DFT results

Compound & Space group & Functional & Result \\
\hline
Mg4PtAg3 & P4/mmm & r²SCAN & mean atoms-in-molecules (AIM) charge on Mg 1.58 e; mean atoms-in-molecules (AIM) charge on Pt -2.40 e; mean atoms-in-molecules (AIM) charge on Ag -1.31 e \\
HfZr2NbN4 & P2/m & r²SCAN & Hf 5d partial density of states at the Fermi level per eV per Hf atom 0.33; Zr 4d partial density of states at the Fermi level per eV per Zr atom 0.45; Nb 4d partial density of states at the Fermi level per eV per Nb atom 1.10; N 2p partial density of states at the Fermi level per eV per N atom 0.13 \\